Computed values

According to r2SCAN+rVV10, a neutral Ga atom on Si's site in H-covered Si(001)-2×1 (2.36 nm² cell) (remark: a state is metallic, and so sensitive to the k-mesh) has a Hirshfeld charge of the Ga atom (in the second atomic layer) of -0.01 e, a Hirshfeld charge of the Ga atom (in the fourth atomic layer (between the dimer rows)) of -0.01 e and a Hirshfeld charge of the Ga atom (in the ninth atomic layer) of -0.01 e.